First-principles data

Formula, Symmetry, System, Method, Result
CsAlSO, Imma, -, MACE-MPA-0 (machine-learned potential), bulk modulus 44 GPa
(11-20)-oriented rhombohedral CdMgS2 surface, No. 160, d_slab = 6.1 Å, HSEsol, electron affinity 3.39 eV
SnSi5Ge6, Pm, -, r²SCAN, lattice constant a 6.914 Å; lattice constant b 3.985 Å; lattice constant c 9.761 Å
(11-20)-oriented trigonal AlGaN2 surface, No. 156, d_slab = 7.8 Å, HSE06@PBE, theoretical smallest direct gap 3.489 eV
(1 1 0)-oriented tetragonal TiZrN2 surface, No. 123, d_slab = 6.7 Å, PBE, mean distance to the nearest neighbour 2.152 Å; distance between the film's outermost nuclei 4.640 Å; shortest distance between two atoms 2.010 Å
(1 1 0)-oriented orthorhombic NiCoB surface, No. 69, d_slab = 5.4 Å, MACE-MPA-0 (machine-learned potential), surface energy 2.87 J/m²
rhombohedral GaScO3, No. 161, -, PBEsol, volume 10.6 Å³ per atom
orthorhombic SnSiO4, No. 65, -, PBEsol, highest zone-centre vibration of the computed cell 826.2 cm⁻¹